unsupported 6-cation-layer (100) slab cleaved from ferroelectric o-ZrO2 (Pca21), polar axis c, 1×2 cell, bare, doped with 1 Nb for Zr and 1 N for O per 51 Å² cell, dopants in the middle layers by r²SCAN on r²SCAN+rVV10 geometries (remark: not checked against measurements; the doped film is only metastable) -> solution energy of Nb taking up monoclinic NbON and giving off monoclinic ZrO2 0.486 eV per Nb, magnitude of the doping-induced change in the vacuum-level step 0.08 eV